Computed values

NH4V3O8 [No. 11] by r2SCAN+rVV10 → formation energy -1.89 eV per atom
Cu5ZnP [No. 123] by r2SCAN → formation energy -0.06 eV per atom
HfRhIrPt [No. 47] by r2SCAN → formation energy -0.95 eV per atom
C8H9BF5NS [No. 2] by r2SCAN+rVV10 → formation energy -0.49 eV per atom
MoPd9Zn2 [No. 123] by r2SCAN → formation energy -0.25 eV per atom
Sc4Ru2RhGa [R-3m] by r2SCAN → formation energy -0.76 eV per atom
YbPuO4 [No. 166] by r2SCAN → formation energy -3.34 eV per atom
C14H23NO2 [No. 2] by r2SCAN+rVV10 → formation energy -0.24 eV per atom
ordered RbYbSb0.5P0.5 [No. 99] by r2SCAN+rVV10 → formation energy -0.93 eV per atom
CsFeP4O12 [No. 4] by r2SCAN+U → formation energy -2.37 eV per atom
BiCm3O7 [No. 63] by r2SCAN → formation energy -2.77 eV per atom
La2Sc2Bi2P [No. 139] by r2SCAN+rVV10 → formation energy -1.16 eV per atom
CsBiP2S6 [P21] by r2SCAN+rVV10 → formation energy -0.65 eV per atom
NaYbP2O7 [P21/c] by r2SCAN → formation energy -2.77 eV per atom
Hf6GaP2 [P-62m] by r2SCAN → formation energy -0.83 eV per atom
Na2SnGeO4 [Pmn21] by r2SCAN → formation energy -1.77 eV per atom
Ni3GeP [No. 8] by r2SCAN → formation energy -0.33 eV per atom
Cu2MgAlS4 [No. 121] by r2SCAN → formation energy -0.94 eV per atom
Y3Pt2ZnIn3 [No. 189] by r2SCAN → formation energy -0.95 eV per atom
TlCu2InS4 [No. 82] by r2SCAN → formation energy -0.48 eV per atom
Ba3Ti4O9 [No. 5] by r2SCAN+U → formation energy -3.14 eV per atom
Ni4AuSe8 [No. 216] by r2SCAN → formation energy -0.26 eV per atom
CuMgF5 [P21/c] by r2SCAN → formation energy -2.53 eV per atom
MgZn4(Se2O4)(Se2O5)2(SeO3)2 [No. 1] by r2SCAN → formation energy -1.07 eV per atom
TaV4W [F-43m] by r2SCAN → formation energy -0.13 eV per atom
NaTl2RhF6 [No. 225] by r2SCAN → formation energy -2.19 eV per atom
GdCuGe [No. 194] by r2SCAN → formation energy -0.72 eV per atom
Ti8VSn2 [No. 71] by r2SCAN → formation energy -0.18 eV per atom
Sr2BiTaO6 [No. 99] by r2SCAN → formation energy -2.67 eV per atom
La2Au6Ga3 [No. 167] by r2SCAN → formation energy -0.68 eV per atom
Sc6Cu2Ge [Immm] by r2SCAN → formation energy -0.32 eV per atom
RbNa2(O2)2 [No. 1] by r2SCAN → formation energy -1.03 eV per atom